Simulation summary

crystal, symmetry, method, modulus of rigidity [GPa], Young modulus [GPa]
KSc4Zr3N8 (potassium scandium zirconium nitride), R-3m, DFT (r2SCAN), 120, 295